Computed values

Compound  Space group  System  Method  Remark  Ionization potential [eV]
YAl3O6  C2/c, #15  (1 0 0)-oriented surface, thickness t = 9.6 Å  r2SCAN  -  5.1
BiGaO3  P21/c  (001) surface, 11.3 Å film  HISS+SOC  -  6.9
MgCdSSe  Pm  (010) surface, 6.2 Å film  mBEEF  -  6.4
Cd4ZnS4Se  R3m, #160  (11-20)-oriented surface, thickness t = 8.2 Å  r2SCAN+D4  -  6.2
Ta2RuNiSi2  R3m, #160  (11-20)-oriented surface, thickness t = 4.1 Å  r2SCAN+rVV10  -  4.4
SnPtO4  Cmmm  (100) surface, 6.5 Å film  r2SCAN  -  6.7
CaPb4S5  Immm  (100) surface, 8.3 Å film  SG4  -  4.3
HfZrSnS6  R3, #146  2D form, number of layers: 1  TASK  -  7.1
aragonite CaCO3  -  (0 0 1)-oriented surface, thickness t = 4.0 Å  r2SCAN+D3(BJ)  -  5.7
GeO2  C2/m  (001) surface, 19.6 Å film  r2SCAN  doubtful: the cell isn't fully relaxed  8.7
Cs2PdSb2  Cmcm, #63  (0 1 0)-oriented surface, thickness t = 22.6 Å  r2SCAN  -  2.4
PdSeO3  C2/m, #12  2D form, 2-layer  r2SCAN+rVV10  -  5.0
BiIn3Se6  P21/m, #11  (0 1 0)-oriented surface, thickness t = 4.1 Å  PBEsol  -  5.7
ZnRe2O8  P-3m1  sheet, 1 layer  LDA  -  9.1
K2CuVSe4  Fddd, #70  (1 0 0)-oriented surface, thickness t = 6.9 Å  HSE06  doubtful: the run may have ended in a false, metastable or unconverged electronic or spin state  4.4
LuH2Br  -  neutral Br vacancy in a sheet, 32-atom cell  r2SCAN+rVV10  -  4.2